* AgCl₆Rb₂Rh (space group Fm3̄m, cubic): PBEsol enthalpy of formation -1.20 eV/atom
* NiPdY₄ (space group C2/c, monoclinic): PET-OMat-S (machine-learned potential) enthalpy of formation -0.41 eV/atom
* CaVCrB6 (space group Imm2): LDA (remark: doubtful: it includes the strain energy of another functional's geometry) enthalpy of formation -0.56 eV/atom
* Al₂SSi (space group I4̄2d, tetragonal): PBEsol enthalpy of formation -0.34 eV/atom
* strontium tellurate (SrTeO₄) (space group P2/c, monoclinic): BEEF-vdW enthalpy of formation -1.80 eV/atom
* CoCuInBi (space group Pmc21): r2SCAN (remark: doubtful: it includes the strain energy of another functional's geometry) enthalpy of formation 0.29 eV/atom
* MgNiTb (space group Cmcm, orthorhombic): PET-OMat-S (machine-learned potential) enthalpy of formation -0.33 eV/atom
* NPtZr₃ (space group Cmcm, orthorhombic): HSE06 (remark: doubtful: it includes the strain energy of another functional's geometry) enthalpy of formation -1.36 eV/atom
* MgNiO₃ (space group Pnma, orthorhombic): HSE06 (remark: doubtful: it includes the strain energy of another functional's geometry) enthalpy of formation -1.44 eV/atom
* LaPb (space group I4₁/amd, tetragonal): HSE06 (remark: doubtful: it includes the strain energy of another functional's geometry) enthalpy of formation -0.72 eV/atom
* S₉Sb₂Si₃ (space group P6₃/m, hexagonal): PET-MAD-S 1.6 (machine-learned potential) enthalpy of formation -0.51 eV/atom
* PdPt₈ (space group I4/mmm, tetragonal): BEEF-vdW (remark: doubtful: it includes the strain energy of another functional's geometry) enthalpy of formation 0.01 eV/atom
* BeGeN₂ (space group Pna2₁, orthorhombic): HSE06 enthalpy of formation -0.69 eV/atom
* BaSrCa2Cu2N2 (space group Amm2): r2SCAN enthalpy of formation -0.49 eV/atom
* Cd₄STe₄Zn (space group R3m, rhombohedral): LDA (remark: doubtful: it includes the strain energy of another functional's geometry) enthalpy of formation -0.31 eV/atom
* Bi₂O₂Sr₂Te₃ (space group C2/m, monoclinic): PBEsol enthalpy of formation -1.39 eV/atom